Computed values

CaMg2Mn2O7 in #36 by PBE+U => magnetic moment 0.50 μB per atom
BeNi2O4 in #227 by r2SCAN => magnetic moment 0.29 μB per atom
RuNbO4 in #65, biaxially strained by +1.2% in the (001) plane by r2SCAN => magnetic moment 0.21 μB per atom
Ag3CuCo2Sn2 in #38, uniaxially strained by +1.5% along [100] by PBEsol => magnetic moment 0.30 μB per atom
Sr2NiReO6 in #225 by PBE (remark: doubtful) => magnetic moment 0.04 μB per atom
face-centered cubic nickel, uniaxial strain ∥ [001]: +1.6%, transverse dimensions constant by SCAN => magnetic moment 0.75 μB per atom; vs measured: unstrained Ni (Fm-3m): saturation moment per atom 0.6 μB (bulk)
CoIr3 in #47 by PBEsol => magnetic moment 0.31 μB per atom
Mn6ZnGaC2 in P4/mmm by WC => magnetic moment 0.94 μB per atom
L10 iron palladium by r2SCAN => magnetic moment 1.74 μB per atom; vs measured: FePd (disordered fcc, Fm-3m): saturation moment per atom 1.5 μB (298 K, atomically disordered)
CsCoNb2O7 in Pmc21 by r2SCAN => magnetic moment 0.00 μB per atom
EuSrHfZrO6 in #216, at p = 4 GPa by PBE => magnetic moment 0.70 μB per atom
KRbCo2O3 in #166, in the unit cell of KRbSn2O3 by vdW-DF-C09 => magnetic moment 0.41 μB per atom